Computed values

crystal	case	method	remark	result
methyl-functionalized amorphous SiO₂ (model of SiOCH) with 2.8 Si-CH₃/nm² and 1.4 OH/nm²	reaction O-[C3H9Si]* + Ir(acac)3 → O-Ir(acac)2* + [C3H9Si]acac (Ir(acac)3 = tris(acetylacetonato)iridium) at a full inhibitor layer of (dimethylamino)trimethylsilane (bound by SiMe3(NMe2) + H* → SiC3H9* + C2H7N; 0.7 per nm²), in-plane cell area 1.45 nm², pressure of the gas 10 Pa	transition-state theory on r2SCAN+rVV10	not checked against measurements; crowded by its periodic images; from a constrained structure, not a true saddle; one patch of a glass that a learned potential made; the slab may have a lower form; with estimated vibrations	log10 of the frequency factor for reaction of the adsorbed molecule in s⁻¹ at 250 °C 10.5; log10 of the rate constant from the adsorbed state in s⁻¹ at 250 °C -29.8
gaseous BMe(NH2)	name: amido(methyl)boron	ωB97M-V without VV10//ωB97X-D3(BJ)	not checked against measurements	α_iso (static, electronic) 6.56 Å³